Simulation summary

According to PBEsol on r2SCAN geometries, interstitial H (0.4 Å outside the electrode's outer plane that the polarization points towards; nearest its centre are H at 0.0 Å, W at 1.9 Å and W at 1.9 Å) in a stack of o-phase Hf0.5Zr0.5O2 with W(001) top and bottom electrodes and 6.0 added O per nm² (remark: atoms' shifts narrowly missed their lab check; one small model of the interface; the stack has a lower, rebuilt form) has an initial-state W 4f binding-energy shift caused by the defect (mean over 2 atoms 1.9 Å from the defect's centre) of -0.10 eV, an initial-state W 4f binding-energy shift caused by the defect (one atom 2.0 Å from the defect's centre) of 0.23 eV, an initial-state O 1s binding-energy shift caused by the defect (one atom 2.4 Å from the defect's centre, the lower in value of 2 sorts there) of -0.15 eV, an initial-state O 1s binding-energy shift caused by the defect (mean over 2 atoms 2.4 Å from the defect's centre, the higher in value of 2 sorts there) of -0.04 eV, an initial-state Zr 3d binding-energy shift caused by the defect (one atom 2.4 Å from the defect's centre) of 0.15 eV and an initial-state O 1s binding-energy shift caused by the defect (one atom 2.6 Å from the defect's centre) of -0.02 eV.
At the PBEsol on r2SCAN geometries level, Cl on O's site (1.8 Å into the amorphous Al2O3 from the electrode's outer plane; nearest its centre are Cl at 0.0 Å, W at 2.4 Å and W at 2.4 Å) in a stack of W(110)/a-Al2O3/W(110) MIM structure with 6.2 added oxygen atoms per nm² (remark: atoms' shifts narrowly missed their lab check; one small model of the interface; the stack has a lower, rebuilt form; includes a wider rearrangement of the stack; atoms move off their sites) shows an initial-state W 4f binding-energy shift caused by the defect (one atom 2.4 Å from the defect's centre, the lower in value of 2 sorts there) of -0.10 eV, an initial-state W 4f binding-energy shift caused by the defect (one atom 2.4 Å from the defect's centre, the higher in value of 2 sorts there) of 0.35 eV, an initial-state Al 2p binding-energy shift caused by the defect (one atom 2.5 Å from the defect's centre) of 0.23 eV, an initial-state O 1s binding-energy shift caused by the defect (one atom 2.6 Å from the defect's centre) of 0.46 eV, an initial-state O 1s binding-energy shift caused by the defect (one atom 2.7 Å from the defect's centre) of -0.18 eV and an initial-state Al 2p binding-energy shift caused by the defect (one atom 2.9 Å from the defect's centre) of -0.18 eV.